Calculated properties

TlK4Br5 in I4/m
functional: r2SCAN+rVV10
energy separation between the two highest valence bands: 1.12 eV

Ni5Co2Mn in Fmm2
functional: r2SCAN
formation energy per atom: -0.07 eV atom⁻¹

Pd3YBa2Sb4 in P-4m2
functional: r2SCAN+rVV10
average net Bader charge per Ba atom: 1.29 e
average net Bader charge per Y atom: 1.63 e
average net Bader charge per Pd atom: -0.69 e
average net Bader charge per Sb atom: -0.53 e

Sn2Co4CaGe4 in I-42m
functional: r2SCAN
average net Bader charge per Ca atom: 1.37 e
average net Bader charge per Co atom: -0.35 e
average net Bader charge per Sn atom: 0.29 e
average net Bader charge per Ge atom: -0.14 e

In3Ag2Ba8 in Cmmm
functional: r2SCAN
average Bader volume of Ba: 38.0 Å^3
average Bader volume of Ag: 56.1 Å^3
average Bader volume of In: 55.4 Å^3

ZrMnSrN3 in P21/m
functional: r2SCAN
computed Eg (direct): 0.39 eV

Li2CaMnCl6 in R3
functional: HSE06
largest sphere-integrated Mn moment magnitude: 4.51 Bohr magnetons

CaLa2VO6 in P21/c
functional: r2SCAN+U
conduction-band density-of-states effective mass: 1.8 m_0
effective density of states at the conduction band edge at 300 K: 6e+19 cm^-3
ΔE to next CB (same spin): 0.00 eV
ΔE from CBM to opposite-spin CBM: 0.67 eV
effective hole mass: 6.6 m_0
density of states effective mass of holes: 4.7 m_0